Mn1 Ni1 Rh1 Ta1 (I$\bar{4}$m2, tetragonal) (+0.75% [001] uniaxial strain) was studied in GGA-PBEsol, where its average lateral strain equals -0.281 %.
Within r2SCAN50, Cd1 Ge1 K2 (Cmcm, orthorhombic) is found to have a theoretical E$_g$ of 2.07 eV.
Within GGA-PBEsol, C3 Zr4 (R$\bar{3}$m, rhombohedral) is found to have a near-Fermi-level density of states (DOS, window half-width ≈ 0.2 eV) of 0.326 states/eV per atom, a shear modulus (VRH average) of 100.3 GPa, a Young's modulus (Voigt–Reuss–Hill average) of 249.9 GPa, an elastic constant C$_{11}$ of 378.0 GPa, an elastic constant C$_{12}$ of 88.36 GPa and an elastic constant C$_{13}$ of 69.05 GPa.
Within r²SCAN, TaVCo2 (P21/m) (at 4 GPa) is found to have a largest Ta–ligand distance in the first coordination shell of 3.234 Å and a (V − V$_0$)/V$_0$ of -1.610 %.